DFT results

Q: What does r²SCAN shifted to the HSE06 gap give for orthorhombic Sc2GeS4 [Pnma]?
A: The refractive index along the a axis at 589 nm is 3.06, the real part of the refractive index for E ∥ b at 589 nm is 3.20 and the n_c(589 nm) is 3.12.

Task: estimate the r²SCAN+rVV10 shifted to the HSE06 gap result for monoclinic nitronium tetranitratoaurate [P21/c].
Answer: real part of the refractive index for E ∥ b at 589 nm 1.84, n(589 nm) at 47° from the a axis 1.86 and n at 589 nm along the indicatrix axis 19° from the crystallographic c axis 1.98

Q: What does r²SCAN+U+rVV10 shifted to the HSE06 gap give for Cs2MnCl5 [I4mm]?
A: The n(E ⊥ c) at 589 nm is 2.03 and the n_c(589 nm) is 1.79.

Task: estimate the r²SCAN shifted to the HSE06 gap result for Np2PuS6 [Immm].
Answer: refractive index along the a axis at 589 nm 3.37, real part of the refractive index for E ∥ b at 589 nm 3.68 and n_c(589 nm) 3.58

Q: What does r²SCAN+U shifted to the HSE06 gap give for monoclinic Ca4FeGa3O10 [P21/c]?
A: The principal refractive index at 589 nm (axis nearly normal to the ab plane) is 1.92, the real part of the refractive index for E ∥ b at 589 nm is 1.94 and the n(589 nm) at 7° from the a axis is 1.95.

Q: What does r²SCAN shifted to the HSE06 gap give for tetragonal Mn2RhS4 [P4122]?
A: The n(E ⊥ c) at 589 nm is 3.76 and the n_c(589 nm) is 3.71.

Task: estimate the r²SCAN shifted to the HSE06 gap result for orthorhombic Li2CdCl4 [Imma].
Answer: refractive index along the a axis at 589 nm 1.75, real part of the refractive index for E ∥ b at 589 nm 1.76 and n_c(589 nm) 1.76

Task: estimate the r²SCAN shifted to the HSE06 gap result for hexagonal Sr3NbN3 [P63/m].
Answer: n(E ⊥ c) at 589 nm 2.60 and n_c(589 nm) 2.12

Q: What does r²SCAN shifted to the HSE06 gap give for monoclinic calcium tantalum oxynitride [P21/c]?
A: The refractive index along c* at a wavelength of 589 nm is 2.38, the refractive index along the a axis at 589 nm is 2.81 and the real part of the refractive index for E ∥ b at 589 nm is 2.88.

Task: estimate the r²SCAN+U shifted to the HSE06 gap result for BaCoRuO5 [P-1].
Answer: n at 589 nm along the indicatrix axis 23° from the crystallographic c axis 2.87, n(589 nm) at 32° from the a axis 3.15 and index of refraction at 589 nm for light polarized almost perpendicular to the ac-plane 3.34

Task: estimate the r²SCAN+U shifted to the HSE06 gap result for tetragonal Mg14MnFeO16 [P4/mmm].
Answer: n(E ⊥ c) at 589 nm 1.77 and n_c(589 nm) 1.79

Q: What does r²SCAN+rVV10 shifted to the HSE06 gap give for orthorhombic HoYAg2Te4 [Cmm2]?
A: The refractive index along the a axis at 589 nm is 3.76, the real part of the refractive index for E ∥ b at 589 nm is 3.75 and the n_c(589 nm) is 3.68.

Q: What does r²SCAN shifted to the HSE06 gap give for monoclinic Zr2TiSnO8 [P2]?
A: The real part of the refractive index for E ∥ b at 589 nm is 2.11, the n(589 nm) at 43° from the a axis is 2.18 and the n at 589 nm along the indicatrix axis 44° from the crystallographic c axis is 2.20.

Task: estimate the r²SCAN shifted to the HSE06 gap result for rhombohedral Sr3BiRhO6 [R-3c].
Answer: n(E ⊥ c) at 589 nm 2.29 and n_c(589 nm) 2.55

Task: estimate the r²SCAN+rVV10 shifted to the HSE06 gap result for tetragonal Al2BiP [I-42d].
Answer: n(E ⊥ c) at 589 nm 3.79 and n_c(589 nm) 3.81

Task: estimate the r²SCAN+U shifted to the HSE06 gap result for monoclinic Ca2CoScO6 [P21/c].
Answer: n at 589 nm along the indicatrix axis 23° from the crystallographic c axis 3.76, refractive index at 589 nm for light polarized at 15° to b 3.89 and n(589 nm) at 58° from the a axis 3.95